DFT results

1. InKTe2 [I4/mcm]: HSE06 calculated band gap 1.72 eV
2. N5Ti4(130) [I4/m]: r2SCAN work function 3.72 eV
3. Ti(NO3)4 [P21/c], S on N's site: the study of a defect in HSE06 (with r2SCAN+rVV10's lattice and size correction) defect's acceptor level by HSE06, above the valence-band top 4.69 eV, defect's deepest level by HSE06, from the nearer band edge 1.67 eV, dopant donor level below the conduction-band bottom, by HSE06 3.06 eV
4. Ba3Nb32O56Ti [Pm]: r2SCAN energy of formation -2.73 eV per atom